Computed values

Calculations on SrHgSi (P63/mmc) with PET-OMat-S (machine-learned potential) yield a Voigt–Reuss–Hill shear modulus of 24.35 GPa, an aggregate Young's modulus Y (VRH) of 60.95 GPa, a C11 of 97.79 GPa, a C12 of 10.29 GPa, a C13 of 33.79 GPa and a C33 of 39.61 GPa. Calculations on As2CsMg4P (P4/mmm) (at p = 3 GPa) with r²SCAN+D3(BJ) yield a static k value of 11. With DFT (PBEsol), we obtain for LuO8ScV2 (I-4) a static k value of 21. Calculations on Hf4SiC2As (P-6m2) (on the lattice of Ti4SiC2As) with r2SCAN meta-GGA yield a room-temperature resistivity of 21 μΩ·cm. With rVV10, we obtain for InSSiTe2 (C2) (at p = 0.5 GPa) (remark: without LO-TO splitting) a highest-frequency Γ mode without LO–TO splitting of 499 cm^-1. Calculations on Br2F2PdRb2 (Pmm2) with PET-MAD-S 1.6 (machine-learned potential) yield a frequency of the lowest Γ-point optical mode (negative values denote imaginary frequencies) of 55.99 cm^-1. Calculations on Hf4GaAlN2 (P-6m2) (on the lattice of Ti4GaAlN2) with r2SCAN meta-GGA yield a density of states N(E) averaged over approximately E_F ± 0.2 eV of 0.284 states/eV per atom. With MACE-MPA-0 (machine-learned potential), we obtain for C2NTi3 (P-3m1) a formation energy of -1.2 eV per atom. With r2SCAN meta-GGA, we obtain for ordered Mo0.75W0.25N (P-6m2) a cell volume per atom of 10 Å^3/atom. With PET-MAD-S 1.6 (machine-learned potential), we obtain for CsNaGe2F6 (Pm) a Voigt–Reuss–Hill shear modulus of 5.62 GPa, an aggregate Young's modulus Y (VRH) of 13.77 GPa, a Hill-averaged Poisson ratio of 0.226, a longitudinal wave velocity of the polycrystalline aggregate of 2.327 km s⁻¹, a polycrystalline transverse sound velocity of 1.384 km s⁻¹ and a Debye temperature from elastic constants of 159.3 K. Calculations on LiPdZr (Fmm2) with SG4 yield a density of states N(E) averaged over approximately E_F ± 0.4 eV of 0.729 states/eV per atom. With HSE06 hybrid DFT, we obtain for CaCu2Se2 (P-3m1) (remark: without LO-TO splitting) a highest-frequency Γ mode without LO–TO splitting of 215 cm^-1. Calculations on Mo5Nb2Ta (I4/mmm) (ε_biax = -0.5% in the (001) plane) with DFT (PBEsol) yield a cell volume per atom of 16 Å^3/atom. Calculations on AgBiS (Pnma) with SCAN+rVV10 yield a theoretical electronic band gap of 0.0 eV. With r2SCAN meta-GGA, we obtain for SnSi3 (P-3m1) (+1.5% uniaxial strain along [0001]) a frequency of the lowest Γ-point optical mode (negative values denote imaginary frequencies) of 52.15 cm^-1, a mean κ_lat (T = 300 K) of 53.26 W/(m K), a lattice thermal conductivity perpendicular to the c axis at 300 K of 62.24 W/(m K), a phonon thermal conductivity along the c-axis at 300 K of 35.31 W/(m K) and a mean phonon thermal conductivity κ_ph at 300 K, excluding phonon-isotope scattering of 61.14 W/(m K). With DD-r²SCANH, we obtain for B2PAs (P-4m2) (+1.5% biaxial strain in the (100) plane, other dimensions held) a theoretical electronic band gap of 1.8 eV. With WC, we obtain for ordered HfSn0.5Si0.5O4 (I-4m2) (remark: doubtful: it includes the strain energy of another functional's geometry) a ΔE_mix vs. I41/amd HfSiO4 and I41/amd HfSnO4 of 31.81 meV/atom. Calculations on InIr5 (P-62m) with OFR2 yield a cell volume per atom of 15 Å^3/atom. Calculations on N3WY (Pmc21) with HISS yield a theoretical electronic band gap of 3.0 eV. With HSE06 hybrid DFT, we obtain for ordered SnMgS1.5Se0.5 (Pmm2) a frequency of the lowest Γ-point optical mode (negative values denote imaginary frequencies) of -87.13 cm^-1. Calculations on AgCo2Zr2 (Immm) (+1.5% (001) biaxial strain, out-of-plane dimension fixed) with HSE06 hybrid DFT (remark: doubtful: it relaxed to a cell whose proportions differ from the given one's by over 8%) yield a theoretical electronic band gap of 0.0 eV. Calculations on Ba2NbO4 (I4/mmm) with HSE06 hybrid DFT yield a density of states N(E) averaged over approximately E_F ± 0.2 eV of 0.270 states/eV per atom, a Voigt–Reuss–Hill shear modulus of 50.72 GPa, an aggregate Young's modulus Y (VRH) of 132.0 GPa, a C11 of 204.8 GPa, a C12 of 44.01 GPa and a C13 of 77.31 GPa. With SCAN0, we obtain for lithium metatitanate (Cmmm) (with the lattice vectors of Li2ZrO3) a theoretical direct band gap of 4.790 eV. With r2SCAN meta-GGA, we obtain for BiLu2O6Y (R3) (with the lattice vectors of Lu2BiSbO6) a mean distance to the closest neighbouring atom of 2.228 Å and a mean Y-site bond distance (CN = 3) of 2.288 Å. Calculations on ordered Ba0.75Sr0.25O (Pm-3m) with HSE06 hybrid DFT yield a cell volume per atom of 20 Å^3/atom. With r2SCAN meta-GGA, we obtain for Br4I2MgScTl (C2) a mean Sc-site bond distance (CN = 6) of 2.740 Å. With r2SCAN meta-GGA, we obtain for Al3BP3As (Pmm2) (-0.75% biaxial strain in the (001) plane) a strain energy per atom of 1.077 meV/atom and a mean biaxial stress (tension positive) of -1.253 GPa. Calculations on AgCuInSc (F-43m) with SevenNet-l3i5 (machine-learned potential) (remark: without LO-TO splitting) yield a highest-frequency Γ mode without LO–TO splitting of 173 cm^-1. With DFT (PBEsol), we obtain for LaAgInGa2 (Imm2) a density of states N(E) averaged over approximately E_F ± 0.2 eV of 0.263 states/eV per atom, a Voigt–Reuss–Hill shear modulus of 36.19 GPa, an aggregate Young's modulus Y (VRH) of 93.85 GPa, a directionally averaged bare plasma frequency of 3.613 eV, a ρ × λ (directional average) of 26.95 10⁻¹⁶ Ω m² and a Hill-averaged Poisson ratio of 0.297. With RS-DDH, we obtain for AsCl6MgTl (P312) (with the lattice vectors of MgTlSbCl6) a theoretical direct band gap of 5.243 eV. With DFT-LDA, we obtain for AsGa2In2N3 (Pmm2) a cell volume per atom of 16 Å^3/atom. Calculations on Al2As3B (I-4m2) (at p = 4 GPa) with r2SCAN meta-GGA yield a cell volume per atom of 19 Å^3/atom.